With HSE06, we obtain for S on Si's site next to Sn on Si's site in diamond cubic Si (Fd-3m) (charge +1, spin 1/2, about C3v symmetry, nucleus: S with 3 Si at 2.41 to 2.42 Å and 1 Sn at 2.65 Å, part of the defect, 2.41 Å from the atom with the most spin) (remark: probably depends on the cell's size; the isotropic part lacks core polarization) an isotropic hyperfine parameter a for ³³S of 305 MHz and a b(³³S) [A∥ = a + 2b] of 1.26 MHz.